DFT results

Task: estimate the PBE+D3(BJ) result for a sheet of gamma-GaSe [R3m] (3 layers).
Answer: mean nearest-neighbour (NN) spacing 2.461 Å, vertical distance between the top and bottom atoms 20.69 Å and mean interlayer distance 7.938 Å